ZnInGaO4 (R3m), Sn on In's site | r²SCAN with HSE06 band edges (remark: a further charge may be stable; this method missed its lab check) | most positive thermodynamically stable charge state: 1 e | minimum stable charge q_min: 0.00 e
reactant complex of the gas-phase oxygen transfer RhCp + N2O → RhOCp + N2, triplet state | ωB97M-V//ωB97X-D3(BJ) (remark: not checked against measurements) | enthalpy at 298 K with respect to the infinitely separated reactants: -58.8 kJ/mol
2H-WSe2, substitutional Cl impurity at the Se site complexed with a substitutional N impurity at the Se site, 2H polytype, at the measured lattice, charge 0, atom: W with 1 N at 2.00 Å, 4 Se at 2.52 to 2.54 Å and 1 Cl at 2.54 Å, 2.0 Å from the defect | r²SCAN | QTAIM atomic charge of W in the ground state: 1.36 e | change in W Bader charge relative to the perfect crystal: 0.26 e
La2Zn5Pb (Cmcm), r2SCAN-relaxed structure, a < c < b | HSE | ballistic conductance per unit area across the (001) plane: 0.263 ×10¹⁵ S/m² | ballistic conductance per unit area across the (100) plane: 0.372 ×10¹⁵ S/m² | ballistic conductance per unit area across the (010) plane: 0.182 ×10¹⁵ S/m² | ballistic conductance per unit area across the (110) plane: 0.363 ×10¹⁵ S/m² | ballistic conductance per unit area across the (101) plane: 0.353 ×10¹⁵ S/m² | ballistic conductance per unit area across the (011) plane: 0.248 ×10¹⁵ S/m²
fluorinated wurtzite ZnO(10-10) with 11.9 F/nm², ligand transfer F* + Sn(acac)2 → acac* + SnF(acac), which hands acac to a top Zn atom (originally bonded to 4 F and 1 O), in-plane supercell area: 1.34 nm2 | rev-vdW-DF2//r²SCAN+rVV10 (remark: r2SCAN+rVV10 missed its lab check on barriers; a higher saddle may lie on the way; a lower path may exist; the barrier may be largely the molecule's release from another site; the product has a lower form; the saddle may be that of another motion; the surface is metastable, as it has a lower form; this method's largest rise lies between other states) | effective activation energy E_a,eff (largest uphill climb from any state to a later one, desorption included): 1.58 eV
an adlayer of CH3C on Rh(111), 1.01 nm² cell | rev-vdW-DF2 | ΔE_f per adsorbate at 8.9 nm^-2 vs. CH4(g) and H2(g), mean: 1.21 eV | ΔE_f per adsorbate at 9.9 nm^-2 vs. CH4(g) and H2(g), mean: 1.41 eV
freestanding (100)-oriented rutile SnO2 (P42/mnm) film 6 cation layers thick, 2×1 cell, with 1 × (O replaced by 2 Cl) on each face per 30 Å² cell | r²SCAN+rVV10 (remark: not checked against measurements) | γ_surf (mean of both faces, relative to the crystal and free HCl and H2O at 0 K): 0.91 J m-2 | energy relative to the bulk rutile (P42/mnm) phase and free HCl and H2O at 0 K: 288.4 meV per cation | reaction energy ΔE_r of the pristine film with HCl, releasing H2O, per O replaced by 2 Cl (negative if favourable): -1.460 eV | magnitude of the vacuum-level offset between the two faces: 0.00 eV | ΔIP vs. bare film (bulk VBM reference, mean of both surfaces): 0.36 eV
ZrPdSb (Pnma), DFT-r2SCAN optimised structure, b_0 < a_0 < c_0 | r²SCAN + spin-orbit coupling + Boltzmann transport with a constant mean free path (remark: the same calculation in r2SCAN missed its lab check) | 295 K ordinary Hall coeff. (low field, B along a, − for electrons, + for holes): 11.7 ×10⁻¹⁰ m³/C | ordinary R_H at 295 K (H ∥ b, low-field limit, negative if electron-like): 5.25 ×10⁻¹⁰ m³/C | low-field ordinary R_H (295 K, H ∥ c): 6.07 ×10⁻¹⁰ m³/C | direction-averaged initial slope dρ_H/dB of the ordinary Hall resistivity at 295 K (negative if electron-like): 7.67 ×10⁻¹⁰ m³/C
amorphous Si3N4 film surface with NH2 and NH site densities of 4.3 and 4.3 nm⁻², respectively, reaction [C5H7O2]* + Ru(cymene)(chd) → [C5H7O2]Ru(cymene)* + chd (Ru(cymene)(chd) = (1,3-cyclohexadiene)(p-cymene)ruthenium) at a full inhibitor layer of acetylacetone (enol) (bound by Hacac + NH2* → C5H7O2* + NH3; 3.4 per nm²), 1.16 nm² periodic slab model | rev-vdW-DF2//r²SCAN+rVV10 (remark: not checked against measurements; its edge-sharing tetrahedra may be unusually reactive; one patch of a glass that a learned potential made; the slab has a lower form) | E(separated products) − E(separated reactants): 2.15 eV
Pca2₁ ZrO2 with 6.25% Ti on the cation sites, biaxially strained (-1%) (111) film, single Zr30Ti2O64 SQS, coherent polarization reversal, O-crossing path through Pbcm (cation planes traversed) | r²SCAN+rVV10 (remark: this method missed its lab check; real films switch at far lower fields) | ideal coercive field from the steepest point of the switching energy profile, forward: 12.4 MV/cm | intrinsic coercive field from the maximum slope of the switching path, backward: 12.5 MV/cm
gaseous B(NCO)3, name: tris(isocyanato)borane | binary-encounter-Bethe (BEB) theory on Hartree-Fock orbitals with an ωB97M-V threshold (remark: not checked against measurements) | peak electron-impact TICS: 12.9 Å² | incident electron energy at maximum ionization cross section: 96 eV
B-Ta2O5, substitutional Si impurity at the O site, 4e site, 2-fold Ta coordination, ⟨d⟩ = 1.91 Å | r²SCAN (remark: this charge state isn't settled) | d_NN(Si–O) at q = +1: 1.69 Å | off-center distance of the Si dopant, charge state +1: 1.92 Å | d_NN(Si–O) at q = -2: 1.77 Å | off-center distance of the Si dopant, charge state -2: 1.38 Å